Simulation summary

Q: What does optB88-vdW give for SnSi3Ge4 (P3m1) (shear strain of +1.5% between the [0001] and [1-100] directions)?
A: The DOS within ~0.2 eV of EF is 0.096 states/eV per atom.

Q: What does RPBE give for beta-nickel diarsenide?
A: The DOS within ~0.2 eV of EF is 0.430 states/eV per atom.

Task: estimate the revPBE result for TaWMoAs3 (P3m1).
Answer: DOS within ~0.2 eV of EF 0.507 states/eV per atom

Task: estimate the r²SCAN result for InGaSeTe (P4mm) (remark: doubtful: the k-mesh, or the interpolation on it, may be too coarse).
Answer: DOS within ~0.2 eV of EF 0.391 states/eV per atom